Simulation summary

Task: estimate the LDA result for ordered Zn0.25Hg0.75P2 (C2/m, No. 12).
Answer: mean density of states in a window of roughly ±0.4 eV centred on E_F 0.191 states/eV per atom